Simulation summary

[PBE0@PBE] LiO4Cl [Cmcm]: computed smallest valence-to-conduction band gap at the same k-point = 9.053 eV